trigonal MnNaCs2H6 (space group P-3m1, no. 164)
functional: MS0
magnetic moment: 0.20 μB/atom

cubic CoRhHfSc (space group F-43m, no. 216), (110) face, t_film = 6.7 Å
functional: r²SCAN
magnetic moment: 0.16 μB/atom

PtNi2 (space group I41/amd), (001) surface, 11.0 Å film
functional: GGA-PBEsol
magnetic moment: 0.61 μB/atom

GdAu2In (space group Fm-3m), (110) surface, 4.9 Å film
functional: HSE
magnetic moment: 1.83 μB/atom

Co7Pt (space group Fm-3m)
functional: WC
magnetic moment: 1.50 μB/atom

NiPd2, thin film exposing the (001) face, ≈12-Å-thick layer, film plane {110} in the underlying cubic frame, outermost Pd exchanged for Cu
functional: DFT-LDA
magnetic moment: 0.33 μB/atom

tetragonal Co2ErGe2 (space group I4/mmm, no. 139), (100) face, t_film = 7.8 Å
functional: GGA-PBEsol
remark: doubtful
magnetic moment: 0.54 μB/atom

Sr2FeNbO6 (space group P21/c), (010) surface, 5.6 Å film
functional: HISS
remark: not the ground state
magnetic moment: 0.50 μB/atom

tetragonal CuNi3 (space group P4/mmm, no. 123), (110) face, t_film = 8.7 Å
functional: r²SCAN+rVV10
magnetic moment: 0.53 μB/atom

rhombohedral Al5Ag2Ni (space group R3m, no. 160), (11-20) face, t_film = 4.3 Å
functional: HSE12
magnetic moment: 0.10 μB/atom

V3PO7, (11-20) film, about 8 Å thick (on the ordered crystal's own axes), with Mn for the outermost V
functional: PBEsol+U
magnetic moment: 0.73 μB/atom

tetragonal Mn2ErSi2 (space group I4/mmm, no. 139)
functional: HSE
magnetic moment: 1.84 μB/atom

trigonal Cu2AgRu (space group P3m1, no. 156), (11-20) face, t_film = 8.0 Å
functional: r²SCAN
magnetic moment: 0.22 μB/atom

tetragonal Zn4Cr (space group I4/m, no. 87), (110) face, t_film = 4.2 Å
functional: HSE12s
magnetic moment: 0.72 μB/atom

YRuO3 (space group Pnma)
functional: HSE
magnetic moment: 0.20 μB/atom

tetragonal Cu8Cr (space group I4/mmm, no. 139), (100) face, t_film = 7.6 Å
functional: HISS
magnetic moment: 0.49 μB/atom

hexagonal InPd2Ce (space group P63/mmc, no. 194), (10-10) face, t_film = 11.9 Å
functional: GGA-PBEsol
remark: doubtful
magnetic moment: 0.01 μB/atom

tetragonal MnSr2O3F (space group P4/nmm, no. 129)
functional: r²SCAN+rVV10
remark: not the ground state
magnetic moment: 0.57 μB/atom

Heusler Co2MnGa (space group Fm-3m), (110) surface, 4.0 Å film
functional: r²SCAN
magnetic moment: 1.68 μB/atom

CrWN2 (space group R3m)
functional: r²SCAN
remark: not the ground state
magnetic moment: 0.75 μB/atom

triclinic Ag2Au8Cr (space group P-1, no. 2), (001) face, t_film = 7.6 Å
functional: r²SCAN
remark: not the ground state
magnetic moment: 0.39 μB/atom

tetragonal AgPd2V (space group P4/mmm, no. 123), (110) face, t_film = 3.9 Å
functional: PBEsol+SOC
magnetic moment: 0.52 μB/atom

α-Fe2O3 (space group R-3c), (11-20) surface, 4.7 Å film
functional: HSEsol
magnetic moment: 1.60 μB/atom

monoclinic NiAgO2 (space group C2/m, no. 12), (100) face, t_film = 15.6 Å
functional: r²SCAN+rVV10
magnetic moment: 0.25 μB/atom

orthorhombic Mn2B (space group Fddd, no. 70), (010) face, t_film = 5.3 Å
functional: r²SCAN+rVV10
remark: doubtful: the run may have ended in a false, metastable or unconverged electronic or spin state
magnetic moment: 1.65 μB/atom

perovskite TiMnO3
functional: r²SCAN
remark: not the ground state
magnetic moment: 1.00 μB/atom

monoclinic Pd2Co5 (space group C2/m, no. 12), (001) face, t_film = 15.1 Å
functional: GGA-PBEsol
magnetic moment: 1.33 μB/atom

orthorhombic NiCo2AgF8 (space group Cmmm, no. 65)
functional: LDA+U
remark: not the ground state
magnetic moment: 0.75 μB/atom

orthorhombic Ni5Pt6P (space group Immm, no. 71)
functional: r²SCAN+rVV10
magnetic moment: 0.46 μB/atom

hexagonal CrKO2 (space group P63/mmc, no. 194), (11-20) face, t_film = 4.6 Å
functional: GGA-PBEsol
remark: not the ground state
magnetic moment: 0.75 μB/atom

rhombohedral Ni9Y2Mg (space group R3m, no. 160)
functional: r²SCAN
magnetic moment: 0.23 μB/atom

orthorhombic YFeO3 (space group Pnma), (001) surface, 5.1 Å film
functional: r²SCAN
magnetic moment: 0.78 μB/atom